compound; system; functional; remark; result
amorphous HfO₂ with 6.7×10¹⁴ OH/cm²; "reaction C2H5S* + H* → EtSH at a full inhibitor layer of ethanethiol (bound by EtSH + OH* → C2H5S* + H2O; 3.3 per nm²), supercell area of 1.19 nm²"; transition-state theory on optB88-vdW//r²SCAN+rVV10; "r2SCAN+rVV10 missed its lab check on layers' densities and losses; one patch of a glass that a learned potential made; the reference surface relaxed to a lower form"; "log10 of the net rate per site in s⁻¹, ignoring competing reactions (150 °C) -7.3; log10 of the net rate per site in s⁻¹, ignoring competing reactions (250 °C) -2.5; log10 of the net rate per site in s⁻¹, ignoring competing reactions (350 °C) 0.7; log10 of the net rate per site in s⁻¹, ignoring competing reactions (450 °C) 3.0"
a-Si₃N₄ slab terminated by NH₂ (4.3 nm⁻²) and NH (4.3 nm⁻²); "reaction [C2H3O2]* + Hf(MeCp)2Me2 → Me* + [C2H3O2]Hf(MeCp)2Me (Hf(MeCp)2Me2 = dimethylbis(methylcyclopentadienyl)hafnium) at a full inhibitor layer of acetic acid (bound by AcOH + NH2* → C2H3O2* + NH3; 4.3 per nm²), less one molecule per cell,, surface cell area 1.16 nm², p = 10 Pa"; transition-state theory on ωB97M-V//r²SCAN+rVV10; "not checked against measurements; crowded by its periodic images; from a constrained structure, not a true saddle; its edge-sharing tetrahedra may be unusually reactive; one patch of a glass that a learned potential made; the slab has a lower form; with estimated vibrations"; "log10 of the net rate per site in s⁻¹, ignoring competing reactions (150 °C) -10.9; log10 of the net rate per site in s⁻¹, ignoring competing reactions (250 °C) -9.3; log10 of the net rate per site in s⁻¹, ignoring competing reactions (350 °C) -8.2"
amorphous Al2O3 with 7.2 OH per nm²; reaction SiMe2(nOct)(NMe2) → SiMe2(nOct)* + NMe2* (SiMe2(nOct)(NMe2) = (dimethylamino)dimethyl(octyl)silane), 2.22 nm² cell, gas at 10 Pa; transition-state theory on r²SCAN+rVV10; "this method missed its lab check on sticking probabilities; a lower path may exist; crowded by its periodic images; one patch of a glass that a learned potential made; other bonds change too; the product can fall back, so it assumes a further step that takes 1 s; the slab has a lower form; with estimated vibrations"; "log10 of the net rate per site in s⁻¹, ignoring competing reactions (150 °C) -13.8; log10 of the net rate per site in s⁻¹, ignoring competing reactions (250 °C) -12.7; log10 of the net rate per site in s⁻¹, ignoring competing reactions (350 °C) -13.6; log10 of the net rate per site in s⁻¹, ignoring competing reactions (450 °C) -14.3"
clean Ru(0001); "reaction [C6H6N]* + RuCpEt(CO)2 → [C6H6N]Ru(C5H5)Et(CO)* + CO (RuCpEt(CO)2 = dicarbonyl(cyclopentadienyl)(ethyl)ruthenium) at a full inhibitor layer of aniline (bound by aniline → C6H6N* + ½ H2; 1.9 per nm²), surface cell area 1.57 nm², p = 10 Pa"; transition-state theory on optB88-vdW//r²SCAN+rVV10; "not checked against measurements; with estimated vibrations"; "log10 of the net rate per site in s⁻¹, ignoring competing reactions (150 °C) -11.9; log10 of the net rate per site in s⁻¹, ignoring competing reactions (250 °C) -8.8; log10 of the net rate per site in s⁻¹, ignoring competing reactions (350 °C) -7.8"
methylated a-SiO₂ (SiOCH model) with 2.8 Si-CH₃ and 1.4 OH per nm²; "reaction O-H* + AlEt3 → O-AlEt2* + C2H6 (AlEt3 = triethylaluminium) at a full inhibitor layer of (dimethylamino)trimethylsilane (bound by SiMe3(NMe2) + H* → SiC3H9* + C2H7N; 0.7 per nm²), surface cell area 1.45 nm², p = 10 Pa"; transition-state theory on HSE06-D3(BJ)//r²SCAN+rVV10; "not checked against measurements; one patch of a glass that a learned potential made; the slab may have a lower form; with estimated vibrations"; "log10 of the net rate per site in s⁻¹, ignoring competing reactions (150 °C) -8.4; log10 of the net rate per site in s⁻¹, ignoring competing reactions (250 °C) -7.2; log10 of the net rate per site in s⁻¹, ignoring competing reactions (350 °C) -6.4"
clean W(110); "reaction Hf(NMe2)4 → Hf(NMe2)3* + NMe2* (Hf(NMe2)4 = tetrakis(dimethylamido)hafnium) at a full inhibitor layer of pyrrole (bound by pyrrole → C4H4N* + ½ H2; 4.7 per nm²), less one molecule per cell,, surface cell area 1.48 nm², p = 10 Pa"; transition-state theory on optB88-vdW//r²SCAN+rVV10; "not checked against measurements; the product can fall back, so it assumes a further step that takes 1 s; with estimated vibrations"; "log10 of the net rate per site in s⁻¹, ignoring competing reactions (150 °C) -20.8; log10 of the net rate per site in s⁻¹, ignoring competing reactions (250 °C) -20.5; log10 of the net rate per site in s⁻¹, ignoring competing reactions (350 °C) -20.3"
bare Cu(111); "reaction Ru(dmbd)(CO)3 → Ru(dmbd)(CO)2* + CO* (Ru(dmbd)(CO)3 = tricarbonyl(2,3-dimethylbutadiene)ruthenium) at a full inhibitor layer of pyridine (bound by pyridine → C5H4N* + ½ H2; 4.7 per nm²), less one molecule per cell,, 1.48 nm² cell, gas at 10 Pa"; transition-state theory on r²SCAN+rVV10; "not checked against measurements; an unconfirmed saddle; the product can fall back, so it assumes a further step that takes 1 s; with estimated vibrations"; "log10 of the net rate per site in s⁻¹, ignoring competing reactions (150 °C) -18.0; log10 of the net rate per site in s⁻¹, ignoring competing reactions (250 °C) -15.3; log10 of the net rate per site in s⁻¹, ignoring competing reactions (350 °C) -14.3"